First-principles data

- gas-phase reaction HfCp(NMe2)3 + HF → HfF(NMe2)3 + CpH: r²SCAN-D4//PBE0-D3(BJ) (remark: not checked against measurements; the barrier from the reactants' complex may be much higher) activation enthalpy at 298 K (one step, from separated reactants) 10.2 kJ/mol
- gas-phase ligand exchange Pt(acac)2 + BH3 → PtH(acac) + BH2OC(CH3)(CHC(CH3)(O)), acac: acetylacetonate: PW6B95-D3(BJ)//ωB97X-D3(BJ) (remark: not checked against measurements) activation enthalpy at 298 K (from separated reactants, singlet path) 21.6 kJ/mol
- gas-phase reaction GaMe3 + H2O → GaMe2(OH) + CH4: ωB97M(2)//PBE0-D3(BJ) (remark: not checked against measurements; the barrier from the reactants' complex may be much higher) activation enthalpy at 298 K (one step, from separated reactants) 48.0 kJ/mol
- gas-phase reaction Ni(Me-amd)2 → Ni(CH3NC(CH3)NCH2) + HMe-amd, HMe-amd: N,N'-dimethylacetamidine, Me-amd: N,N'-dimethylacetamidinate: ωB97M-V//PBE0-D3(BJ) (remark: this method missed its lab check on main-group barriers; the saddle lies below the separated products; a bond opens before this saddle, over an unknown barrier) activation enthalpy at 298 K (one step) 219.7 kJ/mol
- gas-phase reaction ZrBr4 + NH3 → ZrBr3(NH2) + HBr: r²SCAN-D4//PBE0-D3(BJ) (remark: not checked against measurements; the saddle lies below the separated products; the barrier from the reactants' complex may be much higher) activation enthalpy at 298 K (one step, from separated reactants) 68.4 kJ/mol
- gas-phase reaction Ru(cyclo[CHCHCHCHN])(EtCp) + Si(OH)(NH2)3 → Ru(cyclo[CHCHCHCHN])(OSi(NH2)3) + EtCpH, second reactant: a molecular model of a silanol on nitride; surface modeled: silicon nitride; EtCpH: 1-ethylcyclopentadiene: ωB97M-V//ωB97X-D3(BJ) (remark: not checked against measurements; the saddle lies below the separated products; another of the model's groups binds in the highest saddle, which may lie too low; part of the path wasn't followed, so the barrier may be higher) activation enthalpy at 298 K (from separated reactants, singlet path) 165.9 kJ/mol
- gas-phase reaction Zr(iBu)4 → ZrH(iBu)3 + Me2C=CH2: PBE0-D3(BJ) (remark: not checked against measurements; the saddle lies below the separated products) activation enthalpy at 298 K (one step) 99.0 kJ/mol, activation entropy at 298 K and 1 bar (one step) -9 J/(mol K)
- the gas-phase ligand exchange MoO2I2 + SiH2Cl2 → MoO2ClI + SiH2ClI: ωB97M-V//ωB97X-D3(BJ) (remark: not checked against measurements) activation enthalpy at 298 K (from separated reactants, singlet path) 104.4 kJ/mol
- the gas-phase silylation Al(C2H5)3 + Si2H6 → Al(C2H5)2(SiH3) + SiH3CH2CH3: PBE0-D3(BJ)//ωB97X-D3(BJ) (remark: not checked against measurements) activation enthalpy at 298 K (from separated reactants, singlet path) 95.5 kJ/mol
- gas-phase reaction Ti(NMe2)4 → TiH(NMe2)3 + MeN=CH2: PBE0-D3(BJ) (remark: not checked against measurements) activation enthalpy at 298 K (one step) 205.6 kJ/mol, activation entropy at 298 K and 1 bar (one step) -11 J/(mol K)
- gas-phase reaction TaCl₅ + H₂O₂ → Ta(OOH)Cl₄ + HCl: r²SCAN-D4//ωB97X-D3(BJ) (remark: the same calculation in ωB97M-V missed its lab check on activation energies) activation enthalpy at 298 K (from separated reactants, singlet path) -4.4 kJ/mol
- gas-phase reaction ZnCp2 + H2O → ZnCp(OH) + CpH: r²SCAN-D4//PBE0-D3(BJ) (remark: not checked against measurements; the saddle lies below the separated products; the barrier from the reactants' complex may be much higher) activation enthalpy at 298 K (one step, from separated reactants) -3.2 kJ/mol
- gas-phase reaction W(OtBu)6 + H2O → W(OH)(OtBu)5 + tBuOH: r²SCAN-D4//PBE0-D3(BJ) (remark: not checked against measurements; the barrier from the reactants' complex may be much higher) activation enthalpy at 298 K (one step, from separated reactants) 146.1 kJ/mol
- the gas-phase reaction Rh(cod)Cp → Rh(cyclo[CH2CH2CHCHCH2CHCHCH]) + CpH, cod: 1,5-cyclooctadiene: ωB97M(2)//PBE0-D3(BJ) (remark: the same calculation in ωB97M-V missed its lab check on main-group barriers; the saddle lies below the separated products) activation enthalpy at 298 K (one step) 357.5 kJ/mol
- oxidative addition Rh(CH₂CHCH₂)(CO)(g) + Si₂H₆(g) → Rh(CH₂CHCH₂)(SiH₃)₂(CO)(g): ωB97M-V//ωB97X-D3(BJ) (remark: this method missed its lab check on activation energies) activation enthalpy at 298 K (from separated reactants, singlet path) -126.5 kJ/mol
- the gas-phase oxidative addition Ir(acac)(cod) + H2O → IrH(acac)(cod)(OH), acac: acetylacetonate, cod: 1,5-cyclooctadiene: ωB97M-V//ωB97X-D3(BJ) (remark: this method missed its lab check on activation energies) activation enthalpy at 298 K (from separated reactants, singlet path) 139.2 kJ/mol
- the gas-phase reaction AlEt2Cl + NH3 → AlEtCl(NH2) + C2H6: PBE0-D3(BJ) (remark: not checked against measurements; the barrier from the reactants' complex may be much higher) activation enthalpy at 298 K (one step, from separated reactants) -0.8 kJ/mol, activation entropy at 298 K and 1 bar (one step, from separated reactants) -155 J/(mol K)
- gas-phase reaction CH2CHCHCCCH2 → CH2CHCCCCH + H2: PBE0-D3(BJ) (remark: the same calculation in ωB97M-V missed its lab check on main-group barriers) activation enthalpy at 298 K (one step) 344.8 kJ/mol, activation entropy at 298 K and 1 bar (one step) -4 J/(mol K)
- gas-phase reaction Zr(NEtMe)4 + H2O → Zr(NEtMe)3(OH) + HNEtMe: r²SCAN-D4//PBE0-D3(BJ) (remark: not checked against measurements; the reactants first form a complex; the barrier from the reactants' complex may be much higher) activation enthalpy at 298 K (one step, from separated reactants) -33.5 kJ/mol
- gas-phase reaction AlH(CH₃)₂ + HI → AlH(CH₃)I + CH₄: PBE0-D3(BJ)//ωB97X-D3(BJ) (remark: the same calculation in ωB97M-V missed its lab check on activation energies) activation enthalpy at 298 K (from separated reactants, singlet path) -11.5 kJ/mol
- gas-phase reaction TaEt5 + H2S → TaEt4(SH) + C2H6: ωB97M-V//PBE0-D3(BJ) (remark: not checked against measurements; the barrier from the reactants' complex may be much higher) activation enthalpy at 298 K (one step, from separated reactants) 25.2 kJ/mol, Gibbs energy of activation at 298 K and 1 bar (one step, from separated reactants) 77 kJ/mol, Gibbs energy of activation at 500 K and 1 bar (one step, from separated reactants) 112 kJ/mol, Gibbs energy of activation at 700 K and 1 bar (one step, from separated reactants) 147 kJ/mol
- the gas-phase reaction Hf(NEtMe)(OMe)3 → HfH(OMe)3 + MeN=CHMe: r²SCAN-D4//PBE0-D3(BJ) (remark: not checked against measurements; the saddle lies below the separated products) activation enthalpy at 298 K (one step) 156.8 kJ/mol
- the gas-phase reaction ScH3 + H2O → ScH2(OH) + H2: ωB97M(2)//PBE0-D3(BJ) (remark: not checked against measurements; the reactants first form a complex; the barrier from the reactants' complex may be much higher) activation enthalpy at 298 K (one step, from separated reactants) -107.0 kJ/mol
- gas-phase reaction TiH(NEtMe)3 → Ti(NEtMe)2 + HNEtMe: PBE0-D3(BJ) (remark: not checked against measurements; the saddle lies below the separated products; the products need a change of spin) activation enthalpy at 298 K (one step) 195.0 kJ/mol, activation entropy at 298 K and 1 bar (one step) 8 J/(mol K)